## h-boron nitride (P63/mmc, no. 194), nearest-neighbor B_N–B_N pair, 0 charge state, lattice parameters fixed at experimental values
r²SCAN results
remark: such values missed their lab check, which had only other elements
mean initial-state B 1s binding energy shift of 2 atoms at 0.9 Å from the defect centre, relative to the pristine crystal: -2.19 eV
B 1s binding energy shift relative to defect-free bulk in the initial-state approximation (single atom 1.3 Å from the defect centre): -0.80 eV
mean initial-state B 1s binding energy shift of 2 atoms at 2.0 Å from the defect centre, relative to the pristine crystal: -1.07 eV
mean initial-state B 1s binding energy shift of 2 atoms at 2.5 Å from the defect centre, relative to the pristine crystal: 0.41 eV
B 1s binding energy shift relative to defect-free bulk in the initial-state approximation (single atom 3.7 Å from the defect centre): -0.66 eV
B 1s binding energy shift relative to defect-free bulk in the initial-state approximation (single atom 3.9 Å from the defect centre): 0.31 eV